First-principles data

r2SCAN meta-GGA run on barium metatitanate (BaTiO₃) (space group No. 99), tetragonal perovskite, uniaxial tension along [101], other stresses relaxed (remark: in r2SCAN the structure is unstable, or nearly so, even before it's strained) finished: distance between the Ti-O neighbours that the load stretches most (at 0% tensile strain) = 1.993 Å, distance between the Ti-O neighbours that the load stretches most (at 1% tensile strain) = 2.221 Å, distance between the Ti-O neighbours that the load stretches most (at 1.38% tensile strain) = 2.239 Å, distance between the Ti-O neighbours that the load stretches most (at 1.75% tensile strain) = 2.255 Å, distance between the Ti-O neighbours that the load stretches most (at 2.5% tensile strain) = 2.278 Å, distance between the Ti-O neighbours that the load stretches most (at 5% tensile strain) = 2.357 Å